Computed values

With DFT (PBE), we obtain for orthorhombic BaHfInSi2 (space group #65) (P = 1 GPa) an atomic volume of 24.1 Å^3/atom.
With DFT (r2SCAN), we obtain for orthorhombic La3NiSnO8 (space group #63) a magnetization M of 0.08 Bohr magnetons per atom.